## amorphous TiSi2O6, reaction Si-O + H2O → Si-OH + H-O of one molecule with one Si-O bond, at one 1.66 Å bond picked for a low transition state, with the attacked Si bonded to 4 O, and the leaving O to 1 Si and 1 Ti at an angle of 142° to the bond, in the product
r2SCAN+rVV10 results
remark: a learned potential made the glass; other bonds change too
distance from the attacked Si to the leaving O: 3.16 Å
distance from the attacked Si to the molecule's O: 1.65 Å
distance from the molecule's O to the transferred H: 1.53 Å
distance from the leaving O to the transferred H: 1.01 Å

## the aqueous equilibrium [Ce(H2O)8]³⁺ + C5HF6O2⁻ ⇌ [Ce(C5HF6O2)(H2O)6]²⁺ + 2 H2O, ligand, in any protonation state: hexafluoroacetylacetonate
LC-ωPBE-D3(BJ)/SMD//B3LYP-D4 with no outer waters results
remark: the same calculation in ωB97M-V/SMD missed its lab check; the method's mean absolute error on like measurements is 10.4 log units
log10 of the binding constant at 25 °C: 6.4